| Compound | Space group | System | Theory | Remark | Result |
|---|---|---|---|---|---|
| ZrSiC2 | P3m1 | - | DFT (PBE) | - | formation energy -0.09 eV per atom |
| monoclinic Ni₄GeSi₃ | Pm | uniaxial [001] strain of -0.8% | PET-OMat-S (machine-learned potential) | - | volume 12.5 Å³ per atom |
| trigonal AlInCu₂Se₄ | P3̄m1 | - | DFT (PBE) | without LO-TO splitting | highest zone-center phonon frequency 338 cm⁻¹ |
| tetragonal SnCd₃S₂Te₂ | P4/mmm | - | DFT (r2SCAN) | - | density 6.316 g/cm³; mean distance to the nearest neighbour 2.854 Å; lattice constant a 4.135 Å; lattice constant c 11.92 Å; mean distance from the Cd site to its 6 nearest neighbours 2.933 Å |
| cubic HfSnO₃ | Pm3̄m | under 3 GPa | DFT (PBEsol) | - | calculated smallest direct gap 1.687 eV |
| B1 yttrium arsenide | - | - | DFT (PBE) | - | Poisson's ratio (Hill average) 0.224; longitudinal speed of sound in a polycrystal 5.180 km/s; transverse speed of sound in a polycrystal 3.090 km/s; elastic Debye temperature 349.1 K |
| monoclinic ZnMg₂Cl₆ | C2/m | - | PBE+D3(BJ) | - | shear modulus (Hill average) 12.62 GPa; Young's modulus (Hill average) 32.10 GPa; Poisson's ratio (Hill average) 0.271 |
| hexagonal SnIn₂ZnO₆ | P6̄m2 | - | hybrid DFT (HSE06) | - | calculated band gap 0.20 eV |